Calculated properties

TaAgS3 in Cmcm, (110) facet, film 13.0 angstroms in thickness by WC -> electron affinity 5.32 eV
PtPBr in P3m1, atomically thin sheet, thickness of 2 layers by PBE+D3(BJ) (remark: doubtful) -> electron affinity 4.36 eV